Simulation summary

Crystal, Symmetry, Method, Result
Mo3Cr3B4, Amm2, r²SCAN, highest spin moment in any atom-centred sphere 1.78 μB; min E(other magnetic orders) − min E(altermagnetic orders) -6.1 meV per magnetic atom
Ba2PaPuO6, P2_1/c, r2SCAN+U, highest spin moment in any atom-centred sphere 4.38 μB; mean spin-splitting energy over the uppermost 1 eV of the occupied bands 0.003 eV; average spin splitting in the lowest 1 eV of unoccupied states 0.008 eV
CaCoC2, Amm2, r²SCAN, highest spin moment in any atom-centred sphere 1.07 μB
KMg2FeAlSi3O12, P1, r2SCAN+U, highest spin moment in any atom-centred sphere 3.22 μB
Cs3Sc3NpSe8, R-3m, r2SCAN+rVV10, highest spin moment in any atom-centred sphere 3.06 μB
Cu2MnSnSe2S2, C2, r²SCAN, highest spin moment in any atom-centred sphere 4.17 μB
V2RhPd2, I4/mmm, r²SCAN, highest spin moment in any atom-centred sphere 0.90 μB
CsV2S3, Cmcm, r2SCAN+rVV10, highest spin moment in any atom-centred sphere 1.00 μB; min E(other magnetic orders) − min E(altermagnetic orders) -33 meV per magnetic atom